Simulation summary

compound & symmetry & system & functional & result \\
\hline
Rb2PdC2 & P-3m1 & at the lattice parameters of K2PdC2 & LDA & hole effective mass (harmonic mean over directions) 0.558 mₑ \\
Sc4Al3N7 & R-3m & under biaxial strain of -1.5% in the (0001) plane & GGA-PBEsol & hole effective mass (harmonic mean over directions) 0.457 mₑ; strain energy 8.207 meV atom⁻¹; direction-averaged in-plane stress σip (positive for tension) -8.786 GPa \\